low-density a-InGaZnO4 model with ρ = 5.53 g·cm⁻³, Zn atom (bonded to 4 O at 1.89 to 2.03 Å), no defects, quench #1 by HSE06 on r2SCAN geometries (remark: such values missed their lab check; a learned potential made the glass) → quadrupole coupling C_Q of ⁶⁷Zn 21.6 MHz